First-principles data

rev-vdW-DF2 run on low-cristobalite SiO2(101) (single-silanol coverage: 4.9 nm⁻²), band of the bend of OH bonded to Si (the higher in wavenumber of 2 such; one mode per cell) at the reacting site before the step Hf-O-H* + AlMe3 → Hf-O-AlMe2* + CH4 (earlier: HfCl4 binds at O-H and loses Cl as HCl, then H2O replaces the grafted group's Cl with OH, releasing HCl (three times)), 1.6 nm² surface cell (remark: not checked against measurements) finished: infrared intensity (per cell, field normal to the surface) = 31 km/mol